Computed values

| formula | space group | method | result | expt. |
|---|---|---|---|---|
| triclinic KNa4LiAlAs3 | P-1, No. 2 | r2SCAN | ρ 2.75 g/cm3; cohesive energy per atom 2.54 eV/atom | - |
| hexagonal lithium carbide Li2C2 | P6_3/mmc, No. 194 | r2SCAN+rVV10 | ρ 1.30 g/cm3; energy relative to competing phases 120 meV per atom; cohesive energy per atom 4.63 eV/atom | Li2C2 (orthorhombic, Immm): density 1.3 g/cm³ |
| orthorhombic Mg2AlO2(BO3) | Pbam, No. 55 | r2SCAN | ρ 3.44 g/cm3; energy relative to competing phases 2 meV per atom; cohesive energy per atom 6.07 eV/atom | - |
| trigonal PtGe2O6 | P-31m, No. 162 | r2SCAN | ρ 8.31 g/cm3; energy relative to competing phases 77 meV per atom; cohesive energy per atom 4.73 eV/atom | - |
| rhombohedral Ga2PSe | R3m, No. 160 | r2SCAN+rVV10 | ρ 4.65 g/cm3; cohesive energy per atom 3.65 eV/atom | - |
| CsCdIBr2 | P4/mmm | r2SCAN | ρ 4.79 g/cm3; energy relative to competing phases 41 meV per atom; cohesive energy per atom 2.49 eV/atom | - |
| orthorhombic ThPo2Te3 | Cmcm, No. 63 | r2SCAN+D4 | ρ 7.19 g/cm3; energy relative to competing phases 170 meV per atom; DOS at E_F 0.04 per eV per atom | - |
| orthorhombic hafnium tin oxide Hf2SnO6 | Pbcn, No. 60 | r2SCAN | ρ 8.69 g/cm3; energy relative to competing phases 28 meV per atom; cohesive energy per atom 6.80 eV/atom | - |
| cubic Sr4La4Al7ReO24 | P-43m, No. 215 | r2SCAN | ρ 6.25 g/cm3; energy relative to competing phases 38 meV per atom; cohesive energy per atom 6.37 eV/atom | - |
| Hg2GaTe3I | P21 | r2SCAN+rVV10 | ρ 6.82 g/cm3; energy relative to competing phases 32 meV per atom; cohesive energy per atom 2.21 eV/atom | - |
| rhombohedral silver indium selenide AgInSe2 | R-3m, No. 166 | r2SCAN+rVV10 | ρ 7.13 g/cm3; cohesive energy per atom 3.28 eV/atom; DOS at E_F 0.166 per eV per atom | AgInSe2 (I-42d): cohesive energy 3.122 eV per atom (mass spectrometry); AgInSe2 (chalcopyrite, I-42d): density 5.81 g/cm³ (X-ray) |
| monoclinic ordered CdSe1.5S0.5 | Pm, No. 6 | r2SCAN+rVV10 | ρ 5.65 g/cm3; energy relative to competing phases 79 meV per atom; cohesive energy per atom 2.73 eV/atom | - |
| tetragonal zinc manganese sulfide ZnMnS2 | P-4m2, No. 115 | r2SCAN | ρ 3.75 g/cm3; energy relative to competing phases 10 meV per atom; cohesive energy per atom 3.68 eV/atom | - |
| NaB3Se5 | Pna21 | r2SCAN | ρ 3.65 g/cm3; energy relative to competing phases 56 meV per atom; cohesive energy per atom 3.97 eV/atom | - |
| Tc5Si3 | P4/mmm | r2SCAN | ρ 9.11 g/cm3; energy relative to competing phases 21 meV per atom; cohesive energy per atom 6.09 eV/atom; DOS at E_F 0.41 per eV per atom | Tc5Si3 (phase not stated): density 8.968 g/cm³ (X-ray) |
| LiHg2InTe4 | I-4 | r2SCAN | ρ 6.27 g/cm3; energy relative to competing phases 5 meV per atom; cohesive energy per atom 2.23 eV/atom | - |
| monoclinic cesium potassium tin phosphide Cs3K2SnP3 | P2_1/c, No. 14 | r2SCAN+rVV10 | ρ 3.82 g/cm3; energy relative to competing phases 18 meV per atom; cohesive energy per atom 2.54 eV/atom | - |
| tetragonal WNi4 intermetallic | I4/m, No. 87 | r2SCAN | ρ 12.24 g/cm3; energy relative to competing phases -7 meV per atom; cohesive energy per atom 5.38 eV/atom; DOS at E_F 0.87 per eV per atom | - |
| tetragonal Hf4Ta3Mo4Os intermetallic | P4/mmm, No. 123 | r2SCAN | ρ 14.30 g/cm3; energy relative to competing phases 104 meV per atom; cohesive energy per atom 6.81 eV/atom; DOS at E_F 1.12 per eV per atom | - |
| TlLaO3 | P63cm | r2SCAN | ρ 7.84 g/cm3; energy relative to competing phases -34 meV per atom; cohesive energy per atom 5.17 eV/atom | - |
| hexagonal potassium titanium bismuth telluride K3Ti3Bi5Te | P-6m2, No. 187 | r2SCAN+rVV10 | ρ 6.30 g/cm3; energy relative to competing phases 34 meV per atom; cohesive energy per atom 3.24 eV/atom; DOS at E_F 0.36 per eV per atom | - |
| monoclinic ordered AgCdGaTe1.5Se1.5 | C2, No. 5 | r2SCAN | ρ 5.72 g/cm3; energy relative to competing phases 28 meV per atom; cohesive energy per atom 2.82 eV/atom | - |
| tetragonal bismuth aluminum sulfide BiAl2S4 | P4/nnc, No. 126 | r2SCAN | ρ 3.75 g/cm3; energy relative to competing phases -41 meV per atom; cohesive energy per atom 4.07 eV/atom | - |
| orthorhombic yttrium chromium sulfide YCrS3 | Pnma, No. 62 | r2SCAN | ρ 4.13 g/cm3; energy relative to competing phases 20 meV per atom; cohesive energy per atom 4.99 eV/atom | - |